{"formula": "InGaZnO4 (amorphous)", "case": "Ga atom (bonded to 4 O; 3.42 Å from the defect) at an O vacancy holding one H (charge -1; as H on metal; the missing O was bonded to 1 In and 3 Zn; nearest metals In at 1.4 Å, Zn at 2.2 Å, Zn at 2.4 Å, Zn at 3.0 Å and In at 3.2 Å)", "xc": "r2SCAN meta-GGA", "remark": "not checked against measurements; a learned potential made the glass; metals trap two of the electrons, and in HSE06 such forms are almost never as stable as charge +1; includes a lasting rearrangement of the glass; without the cell's charged background, about 0.2 eV higher per unit of positive charge; with the core hole its sign may differ", "Ga 1s BE shift (initial state only) vs. mean Ga BE of the defect-free film [eV]": -0.09, "Ga 1s binding energy shift in the initial-state approximation, relative to the same atom without the defect [eV]": 0.14}